At the r2SCAN+rVV10 level, rhombohedral Sn5Se6 (R-3m, #166) shows an electronic density of states near the Fermi level (within about 0.4 eV) of 0.408 states/eV per atom.

At the HSE12 level, hexagonal ScMo2B6 (P6/mmm, #191) shows a volume per atom of 9 Å³/atom.

At the DFT-LDA level, Rb2Li2ZrS4 (C2) (remark: doubtful: it includes the strain energy of another functional's geometry) shows a relative energy taking the C222 atomic ordering with 100% unlike-species pairs as zero of 114.2 meV per atom.

According to vdW-DF2, CdI2-type SiS2 has an electron band mass of 0.41 m0.

At the vdW-DF-cx level, Pb3RuFe2O9 (P4/mmm) shows a net magnetization of 0.5 μB/atom.

According to SCAN, trigonal ScHfTaO6 (P-31c, #163) (-2.25% isotropic strain within the (0001) plane) has a calculated minimum direct band gap of 4.288 eV.

At the r²SCAN level, tetragonal In9SnBi2 (P4/mmm, #123) (remark: doubtful: it includes the strain energy of another functional's geometry) shows a formation energy of 0.1 eV atom⁻¹.

According to GGA-PBEsol, rhombohedral CaYPTe (R3m, #160) has a single-crystal elastic constant C33 of 99.44 GPa, a single-crystal elastic constant C44 of 46.11 GPa, a VRH Poisson's ratio of 0.228, a polycrystalline longitudinal sound velocity of 4.982 km s⁻¹, an aggregate shear-wave velocity V_S of 2.956 km s⁻¹ and a Θ_D (elastic) of 327.7 K.